First-principles data

When Y on W's site beside an adatom of H in free-standing monolayer 2H-WS2 is calculated with DFT-HSE06 (remark: the same atoms are lower as another defect; such sites, shapes and spins missed their lab check), the Bader charge of the Y atom (charge -1) is 1.74 e, the distance from the H atom to its nearest neighbour, S (charge -1) is 1.35 Å, the height of the H atom above the sheet's outer atomic plane (charge -1) is 1.16 Å, the Bader charge of the H atom (charge -1) is 0.06 e, the net spin moment (charge -2) is 0.0 μB and the distance from the Y atom to its nearest neighbour, H (charge -2) is 2.18 Å.
We ran r2SCAN on PBEsol geometries on randomly distributed H interstitials in scandium trialuminide (Al3Sc) (space group Pm-3m) (5.8 defects/100 lattice sites, MLIP-chosen starting site) (remark: the interstitials may not be on their most stable site) and found that its change in energy per interstitial (if begun instead on the site that a DFT search chose) is 0.02 eV.
We ran HSE06 on r2SCAN geometries on a Zn atom (with a share of the trapped electrons; neighbours O at 1.94, 2.02 and 2.06 Å; nearest metal Zn at 2.38 Å; 2.4 Å from the defect) at interstitial H (charge -1; as a hydroxyl; nearest metals Zn at 2.3 Å, Zn at 2.3 Å, Zn at 2.4 Å, Zn at 2.4 Å and Zn at 2.5 Å) in amorphous Ga-Zn oxide (Ga:Zn = 1:5) (remark: such values missed their lab check; a learned potential made the glass; it may ionize in a larger cell; metals trap two of the electrons, and in HSE06 such forms are almost never as stable as charge +1; includes a lasting rearrangement of the glass) and found that its quadrupole coupling C_Q of ⁶⁷Zn is -17.5 MHz and its field-gradient asymmetry η is 0.71.
When Be migration by the interstitial mechanism in TaN (space group P-6m2) is calculated with DFT-r2SCAN, the Bader charge of Be (in the lowest state) is 1.06 e, the magnetic moment of Be (in the lowest state) is 0 μB, the relaxation volume (in the lowest state) is 6.0 Å³ and the shortest Be-N distance (in the lowest state) is 1.68 Å.
We ran transition-state theory with Eckart tunneling on ωB97M-V//ωB97X-D3(BJ) on the gas-phase protolysis WF6 + PH3 → W(PH2)F5 + HF (remark: this method missed its lab check on rates) and found that its log10 of the rate constant in cm³ molecule⁻¹ s⁻¹ (100 °C, high-pressure limit) is -37.3, its log10 of the rate constant in cm³ molecule⁻¹ s⁻¹ (200 °C, high-pressure limit) is -32.2, its log10 of the rate constant in cm³ molecule⁻¹ s⁻¹ (300 °C, high-pressure limit) is -28.8 and its log10 of the rate constant in cm³ molecule⁻¹ s⁻¹ (400 °C, high-pressure limit) is -26.4.
We ran rev-vdW-DF2 on the band of the Si-H stretch of SiH bonded to three Si (the lower in wavenumber of 2 such; one mode per cell) at the reacting site after the step GaCl3(g) → GaCl2* + Cl* (at two bonded surface atoms (bare Si and bare Si)) on (110)-oriented silicon with hydrogen surface termination outside the reaction site (1.3 nm² supercell) (remark: the product may have lower forms) and found that its mean length of the stretching bonds is 1.510 Å.
When an isolated pair of neutral Os and Ir atoms (lowest electronic state found, relative to the separate atoms) is calculated with scalar-relativistic r2SCAN (remark: not checked against measurements), the interaction energy (0.45 Å apart) is 7683.5 eV, the interaction energy (0.5 Å apart) is 5381.0 eV, the interaction energy (0.6 Å apart) is 2729.4 eV, the interaction energy (0.7 Å apart) is 1496.3 eV, the interaction energy (0.8 Å apart) is 855.2 eV and the interaction energy (0.9 Å apart) is 501.3 eV.
We ran r2SCAN+rVV10//rev-vdW-DF2 on the elementary step AlI3* → AlI2* + I* on Al3Ta(110) (Al termination) with CH3O pre-adsorbed at 8.6 per nm² (1.4 nm² surface supercell) (remark: the same calculation in rev-vdW-DF2 missed its lab check on clean surfaces' barriers; an adsorbed state may be short-lived; the layer has a lower arrangement that the search missed; the surface itself rearranges; only an estimate, as no saddle converged) and found that its activation barrier from the adsorbed reactant is 1.00 eV.